DFT results

DFT (PBEsol) run on Sn2Ge2AsO7 (Cm), far pair finished: E_int of the pair (< 0 for attraction) = -1.362 eV
DFT (PBEsol) run on Sr9Al8SnSi18 (P1), middle pair (remark: doubtful) finished: E_int of the pair (< 0 for attraction) = 0.125 eV
mBEEF run on W8Ge2GaSi13 (Cm, #8), middle dopant pair (remark: doubtful: it includes the strain energy of another functional's geometry) finished: E_int of the pair (< 0 for attraction) = 0.317 eV
GFN1-xTB (tight binding) run on Na2Pb25Se27 (Immm, #71), close dopant pair finished: E_int of the pair (< 0 for attraction) = 1.227 eV
EAM (force field) run on Pt2Au19Cu14 (P-1, #2), middle dopant pair finished: E_int of the pair (< 0 for attraction) = -0.068 eV
HSE06 hybrid DFT run on LiHg11Se6Te6 (Cm, #8), close dopant pair (remark: doubtful: it includes the strain energy of another functional's geometry) finished: E_int of the pair (< 0 for attraction) = 0.267 eV
DFT (PBEsol) run on Mg2Cd4Zn2PTe7 (Cm, #8), close dopant pair (remark: doubtful: the reference from which the result counts may be unsound) finished: E_int of the pair (< 0 for attraction) = -0.177 eV
MS0 run on Mg25Sn2Te27 (Imm2, #44), middle dopant pair (remark: doubtful: it includes the strain energy of another functional's geometry) finished: E_int of the pair (< 0 for attraction) = -0.051 eV
DFT (PBEsol) run on Ga4Al4ON7 (R3m, #160), middle dopant pair (remark: doubtful) finished: E_int of the pair (< 0 for attraction) = 0.231 eV
DFT (PBEsol) run on Al25Te2P27 (Imm2, #44), middle dopant pair (remark: doubtful) finished: E_int of the pair (< 0 for attraction) = -0.097 eV
DFT (PBEsol) run on Pd7AuIn4 (Cm, #8), large pair separation (remark: doubtful: the reference from which the result counts may be unsound) finished: E_int of the pair (< 0 for attraction) = 0.098 eV
r2SCAN meta-GGA run on Cd6Hg2PS7 (Amm2), close pair (remark: doubtful) finished: E_int of the pair (< 0 for attraction) = -0.246 eV